Computed values

monoclinic Ca2GdTaO6 (Pc, monoclinic) by DFT (r2SCAN) => ΔHf -3.43 eV/atom
rhombohedral ScMg3In (R3m, rhombohedral) by DFT (r2SCAN) => electric field gradient (EFG) Vzz at scandium nuclei -1.12 ×10²¹ V/m², EFG asymmetry parameter η at the Sc site 0.00, Sc quadrupolar coupling constant CQ (absolute value) 5.96 MHz, highest Sc NQR frequency 1.28 MHz, electric field gradient (EFG) Vzz at indium nuclei 10.0 ×10²¹ V/m², EFG asymmetry parameter η at the In site 0.01
Nb2Co2GaBi (I-42d) by DFT (r2SCAN) => stiffness matrix element C11 298 GPa, stiffness matrix element C12 99.3 GPa, stiffness matrix element C13 96.0 GPa, stiffness matrix element C33 292 GPa, stiffness matrix element C44 72.7 GPa, stiffness matrix element C66 75.6 GPa
Na3Li3Mn2(CO3)2(PO4)2 (P1) by r²SCAN+U shifted to the HSE06 gap => direct absorption onset at α = 1 μm⁻¹ 6.12 eV, theoretical excess of the optical onset over the energy gap 0.96 eV, direct absorption onset at α = 10 μm⁻¹ 7.81 eV, α_dir(589 nm) 0.00 per μm, ideal solar cell efficiency η (thickness L = 0.5 μm, direct absorption) 0.0 %
AgAu6Zn3 (P21/m) by DFT (r2SCAN) => electric field gradient (EFG) Vzz at silver nuclei -0.52 ×10²¹ V/m², EFG asymmetry parameter η at the Ag site 0.73
tetragonal MnRuZn2 (I4/mmm, tetragonal) by DFT (r2SCAN) => 400–700 nm absorption cross section per volume of a sphere in water in the small-particle limit 13 μm²/μm³, 700–1350 nm absorption cross section per volume of a sphere in water in the small-particle limit 6.5 μm²/μm³
Sr2PdSnO6 (P21/c) by DFT (r2SCAN) => band-gap shift per unit pressure 20.2 meV/GPa, theoretical band-gap deformation potential dE_g/d ln V -3.22 eV, theoretical hydrostatic deformation potential of the lowest direct gap (dE/d ln V) -3.15 eV, bulk modulus of elasticity 159 GPa
BaSrNiGa (R3m) by r²SCAN+rVV10 => average Bader volume per Ba atom 41.5 Å^3, average Bader volume per Sr atom 40.3 Å^3, average Bader volume per Ni atom 24.9 Å^3, average Bader volume per Ga atom 27.0 Å^3
triclinic C22H20F4I2N4O2 (P-1, triclinic) by r²SCAN+rVV10 => E_hull 310 meV/atom, atomisation energy per atom 4.84 eV/atom, mass density 2.09 g/cm³, ΔHf (incl. SOC) -0.249 eV/atom
trigonal Ce(HPO3)2 (P-3m1, trigonal) by r²SCAN+rVV10 => ab-plane hole mass 1.9 mₑ, mh* (∥ c) 5.6 mₑ
hexagonal Ca3PdAl3Ge2 (P-62m, hexagonal) by DFT (r2SCAN) => absorptive part of the interband relative permittivity at 3 eV 15, absorptive part of the interband relative permittivity at 5 eV 6.9
tetragonal Nb4Mo3Mn (P4/mmm, tetragonal) by DFT (r2SCAN) => shear modulus of elasticity 68.7 GPa, Young's modulus 184 GPa, Poisson's ratio ν 0.34, mass density 9.04 g/cm³, bulk modulus of elasticity 186 GPa, universal anisotropy index A^U 0.86